[r2SCAN] single He atom inserted into amorphous Ta₄N₅, mean of the values at each cell's most stable position (remark: a learned potential made the glass): helium–host closest-approach distance = 2.37 Å, number of host atoms coordinating He = 11.3